Calculated properties

When tetragonal CsNaMg2Bi2 [P4mm] is calculated with r²SCAN shifted to the HSE06 gap with spin–orbit coupling, the refractive index for 589 nm light polarised normal to the c axis is 3.60 and the refractive index n_c at 589 nm is 3.50.
When tetragonal VPdAl2 [P4/mmm] is calculated with r²SCAN, the reflection dip wavelength λ_dip is 400 nm and the reflectance at the dip is 47 %.
When trigonal KTmCdBr6 [P-31c] is calculated with r²SCAN+rVV10, the volume is 34 Å³/atom.
We ran r²SCAN+rVV10 on monoclinic La6AsP2S3 [C2/m] and found that its worst-axis ρ_0λ is 22.2 ×10⁻¹⁶ Ω m².